Within r2SCAN, calcium thiocyanate [C2/c] is found to have a highest polar longitudinal frequency of 2126 cm-1. strontium hexahydroxozincate [P2_1/c] was studied in r2SCAN, where its highest polar longitudinal frequency equals 3685 cm-1.